First-principles data

With transition-state theory with Eckart tunneling on ωB97M-V//ωB97X-D3(BJ), we obtain for the gas-phase ligand exchange Sc(MeCp)3 + AlCl3 → Sc(MeCp)2Cl + Al(MeCp)Cl2 (remark: not checked against measurements; in ωB97M-V at 300 °C it's limited by collisions, so only an upper bound; overstated, as the saddle lies below the reactants) a log10 of the reaction probability per collision (100 °C, high-pressure limit) of 0.0, a log10 of the reaction probability per collision (200 °C, high-pressure limit) of 0.0, a log10 of the reaction probability per collision (300 °C, high-pressure limit) of 0.0 and a log10 of the reaction probability per collision (400 °C, high-pressure limit) of -0.4. Calculations on gas-phase HBr activation by RhCl(CO)2 through oxidative addition to yield RhHBrCl(CO)2 with transition-state theory with Eckart tunneling on ωB97M-V//ωB97X-D3(BJ) (remark: this method missed its lab check on rates; overstated, as the saddle lies below the reactants; may be far slower at low pressure) yield a log10 of the reaction probability per collision (100 °C, high-pressure limit) of -0.4, a log10 of the reaction probability per collision (200 °C, high-pressure limit) of -1.0, a log10 of the reaction probability per collision (300 °C, high-pressure limit) of -1.5 and a log10 of the reaction probability per collision (400 °C, high-pressure limit) of -1.8. With transition-state theory with Eckart tunneling on ωB97M-V//ωB97X-D3(BJ), we obtain for the vapor-phase ligand metathesis of WH(O)F3 with BH3 giving WH2(O)F2 and BH2F (remark: not checked against measurements; in ωB97M-V at 300 °C it's limited by collisions, so only an upper bound; overstated, as the saddle lies below the reactants) a log10 of the reaction probability per collision (100 °C, high-pressure limit) of 0.0, a log10 of the reaction probability per collision (200 °C, high-pressure limit) of 0.0, a log10 of the reaction probability per collision (300 °C, high-pressure limit) of 0.0 and a log10 of the reaction probability per collision (400 °C, high-pressure limit) of -0.2. With transition-state theory with Eckart tunneling on ωB97M-V//ωB97X-D3(BJ), we obtain for the gas-phase reaction HfCl4 + CH3CH2OH → Hf(CH3CH2O)Cl3 + HCl (remark: this method missed its lab check on rates) a log10 of the reaction probability per collision (100 °C, high-pressure limit) of -4.1, a log10 of the reaction probability per collision (200 °C, high-pressure limit) of -4.3, a log10 of the reaction probability per collision (300 °C, high-pressure limit) of -4.4 and a log10 of the reaction probability per collision (400 °C, high-pressure limit) of -4.4. Calculations on the gas-phase abstraction Rh(EtCp)(chd) + CH3 → Rh(cyclo[C(CH2CH2)CHCHCHCH])(chd) + CH4 (chd: 1,3-cyclohexadiene) with transition-state theory with Eckart tunneling on ωB97M-V//ωB97X-D3(BJ) (remark: not checked against measurements) yield a log10 of the reaction probability per collision (100 °C, high-pressure limit) of -11.1, a log10 of the reaction probability per collision (200 °C, high-pressure limit) of -9.9, a log10 of the reaction probability per collision (300 °C, high-pressure limit) of -9.0 and a log10 of the reaction probability per collision (400 °C, high-pressure limit) of -8.4. Calculations on the gas-phase abstraction Ti(N(CH3)2)2Cl2 + O → Ti(CH3NCH2)(N(CH3)2)Cl2 + OH with transition-state theory with Eckart tunneling on ωB97M-V//ωB97X-D3(BJ) (remark: not checked against measurements; in ωB97M-V at 300 °C it's limited by collisions, so only an upper bound; overstated, as the saddle lies below the reactants; the pair may be trapped as a complex) yield a log10 of the reaction probability per collision (100 °C, high-pressure limit) of 0.0, a log10 of the reaction probability per collision (200 °C, high-pressure limit) of 0.0, a log10 of the reaction probability per collision (300 °C, high-pressure limit) of 0.0 and a log10 of the reaction probability per collision (400 °C, high-pressure limit) of 0.0. With transition-state theory with Eckart tunneling on ωB97M-V//ωB97X-D3(BJ), we obtain for the gas-phase protolysis Ru(C2H5)Cp(CO)2 + CH3CH2OH → Ru(CH3CH2O)Cp(CO)2 + C2H6 (remark: this method missed its lab check on rates) a log10 of the reaction probability per collision (100 °C, high-pressure limit) of -34.8, a log10 of the reaction probability per collision (200 °C, high-pressure limit) of -28.8, a log10 of the reaction probability per collision (300 °C, high-pressure limit) of -24.8 and a log10 of the reaction probability per collision (400 °C, high-pressure limit) of -22.0. Calculations on the gas-phase reaction MoCl2F4 + HCl → MoCl3F3 + HF with transition-state theory with Eckart tunneling on ωB97M-V//ωB97X-D3(BJ) (remark: this method missed its lab check on rates) yield a log10 of the reaction probability per collision (100 °C, high-pressure limit) of -16.3, a log10 of the reaction probability per collision (200 °C, high-pressure limit) of -13.8, a log10 of the reaction probability per collision (300 °C, high-pressure limit) of -12.1 and a log10 of the reaction probability per collision (400 °C, high-pressure limit) of -10.9.